Si: silicon with 2 Pt and 2 H added, in charge state −2, structure f768b5 by PBEsol -> E − E_start -0.12 eV